Calculated properties

amorphous SiO2 surface with 1.4 free OH/nm², etch step (*O)SiF3 + HF(g) + HF(g) → *OH + HF(g) + SiF4(g) (HF breaking the last Si-O back bond, with a second HF as the proton's relay; once the site has reacted with 2 HF), at the Si atom initially coordinated to three F at 1.56, 1.57 and 1.58 Å and one O at 1.59 Å, breaking the 1.59 Å bond, 1.45 nm² supercell by r²SCAN+rVV10 (remark: one patch of a glass that a learned potential made; one site of one small amorphous model; the surface is metastable, as it has a lower form) -> ΔZPE‡ (relative to the adsorbed state) -0.09 eV, ΔE_ZPE of the transition state vs. separated reactants 0.07 eV, ZPE correction to the coadsorption energy of both molecules before reaction 0.16 eV, zero-point energy correction to the reaction energy from separated reactants to separated products 0.06 eV